DFT results

According to LDA, CsLiLaRuO6 (space group F-43m) has a calculated band gap of 0.00 eV.
At the PBEsol level, trigonal CdBe₄S₅ (space group P3m1, no. 156) shows a volume of 16.0 Å³/atom.